Computed values

Formula	Case	Theory	Remark	Segregation energy at the most stable site, relative to the most stable site in bulk Cu (negative = bound) [eV]
Cl at the Σ7 (111) twist grain boundary in fcc Cu	segregant areal density 0.86 nm^-2	PBEsol	the same calculation in r2SCAN missed its lab check	-0.56